Calculated properties

* LiNaRbH3 [Imm2]: PBEsol (remark: doubtful: the cell and its end members may not have kept one structure) RbNa2H3–RbLi2H3 mixing energy (Immm endmembers as reference) 16.68 meV per atom